We ran PET-OMat-S (machine-learned potential) on SrLi2Cu [No. 63] and found that its lowest zone-center optical phonon frequency (negative if imaginary) is 53.46 cm⁻¹.
We ran HSE06 on LaCr2AlO6 [R3] (remark: not the ground state) and found that its C44 is 96.77 GPa, its maximum spin magnetic moment on a single atom is 2.591 μ_B, its Hill-averaged Poisson ratio is 0.284, its polycrystalline longitudinal sound velocity is 7.660 km s⁻¹, its transverse acoustic velocity v_T in polycrystalline form is 4.210 km s⁻¹ and its Debye characteristic temperature from elastic data is 633.9 K.